Calculated properties

* Al$_{2}$SiO$_{5}$ [Cmcm, no. 63]: optB88-vdW (remark: doubtful: it includes the strain energy of another functional's geometry) energy relative to the P$\bar{1}$ phase 94.62 meV/atom
* SnSi$_{3}$ [P3m1, no. 156], under an applied pressure of 1.5 GPa: PBEsol DOS within ~0.4 eV of E$_{F}$ 0.177 states/eV per atom